Compound; System; Method; Remark; Result
otherwise H-terminated Ge(001)-(2×1); reaction Ga(C2H5)3(g) → Ga(C2H5)2* + C2H5* (dissociative adsorption) at the two atoms of one dimer (bare Ge and bare Ge), 2.56 nm² cell; r2SCAN+rVV10; not checked against measurements; "adsorption energy prior to reaction, negative for binding -1.02 eV; energy change on going from the separated reactants to the product -2.50 eV"
α-cristobalite SiO2(101) with 4.9 single silanols per nm²; reaction O-H* + Co(acac)2 → O-Co(acac)* + Hacac (first ligand exchange), 1.63 nm² cell; RPBE//r2SCAN+rVV10; "not checked against measurements; a structure isn't fully relaxed"; "adsorption energy prior to reaction, negative for binding 0.53 eV; net reaction energy including product desorption, from separated reactants to separated products 0.74 eV; reaction energy at the most stable site found, from separated reactants to separated products 0.39 eV; energy of the adsorbed products relative to the separated reactants, before desorption 1.01 eV"
α-Al2O3(0001) hydroxylated to 15.3 bridging OH/nm²; "reaction O-Al(NMe2)2* + H2O → O-Al(NMe2)(OH)* + HNMe2 (co-reactant's ligand exchange; following O-H* + Al(NMe2)3 → O-Al(NMe2)2* + HNMe2; the grafted Al is bonded to one O and one OH of the surface), 1.37 nm² cell"; HSE06-D3(BJ)//r2SCAN+rVV10; not checked against measurements; "adsorption energy prior to reaction (negative values indicate binding) -0.64 eV; reaction energy after byproduct desorption, relative to the separated reactants -0.53 eV; reaction energy from separated reactants to separated products at the most favorable site found -0.54 eV; reaction energy ΔEr before product desorption, referenced to the separated reactants -1.25 eV; energy of desorption of the volatile reaction product 0.72 eV"
H-terminated Si(001)-(2×1); "reaction SiCl4(g) + H* → SiCl3* + HCl(g) (exchange with a surface group; the two bonds swap partners) at a surface Si atom, 2.36 nm² cell"; HSE06-D3(BJ)//r2SCAN+rVV10; not checked against measurements; "adsorption energy prior to reaction, negative for binding -0.45 eV; net reaction energy including product desorption, from separated reactants to separated products 0.18 eV; energy of the adsorbed products relative to the separated reactants, before desorption -0.03 eV; desorption energy of the volatile product 0.21 eV"
(0001)-oriented beta-Si3N4 with surface concentrations of 6.0 NH2/nm2 and 6.0 NH/nm2; "reaction N-ZrCl2(NH2)* + NH3 → N-ZrCl(NH2)2* + HCl (co-reactant's ligand exchange; following N-H* + ZrCl4 → N-ZrCl3* + HCl and then N-ZrCl3* + NH3 → N-ZrCl2(NH2)* + HCl; the grafted Zr is bonded to one N and three NH2 of the surface), 1.50 nm² cell"; rev-vdW-DF2//r2SCAN+rVV10; not checked against measurements; "adsorption energy prior to reaction (negative values indicate binding) -0.47 eV; reaction energy after byproduct desorption, relative to the separated reactants 1.29 eV; reaction energy ΔEr before product desorption, referenced to the separated reactants -0.39 eV; energy of desorption of the volatile reaction product 1.69 eV"
Si0.5Ge0.5(100) with Si–Ge dimers carrying OH on Si and H on Ge, on alternate sides of the row; etch step (*GeH)(*Si)2Si(OH) + HF(g) → (*Si)2SiF(OH) + *GeH2 (HF breaking the Si-Ge dimer bond), at a site where one Si atom starts bonded to O at 1.66, Si at 2.35, Si at 2.37, Ge at 2.47 Å, 1.22 nm² cell; ωB97M-V//r2SCAN+rVV10; "not checked against measurements; one random arrangement of the alloy"; "pre-reaction adsorption energy, negative for a bound state -0.65 eV; energy change from the separated reactants to the product -1.61 eV"
clean (10-10) facet of wurtzite-phase ZnO; reaction SiH3(NiPr2) → SiH3* + NiPr2* (dissociative adsorption), 1.34 nm² cell; r2SCAN+rVV10; not checked against measurements; adsorption energy prior to reaction, negative for binding -1.22 eV
amorphous Ta2O5 with 4.7 OH per nm²; "reaction O-TiCl3* + H2O → O-TiCl2(OH)* + HCl (co-reactant's ligand exchange; following O-H* + TiCl4 → O-TiCl3* + HCl; the grafted Ti is bonded to two O and one OH of the surface), 1.27 nm² cell"; r2SCAN+rVV10; "not checked against measurements; one patch of a glass that a learned potential made"; "adsorption energy prior to reaction (negative values indicate binding) -0.95 eV; reaction energy after byproduct desorption, relative to the separated reactants 0.23 eV; reaction energy from separated reactants to separated products at the most favorable site found 0.00 eV; reaction energy ΔEr before product desorption, referenced to the separated reactants -0.25 eV; energy of desorption of the volatile reaction product 0.48 eV"